r2SCAN gives Sc2AlSb in Cmcm a bulk modulus B_0 of 67 GPa. PBEsol predicts that W4Mn3 in R-3m has a bulk modulus B_0 of 275 GPa.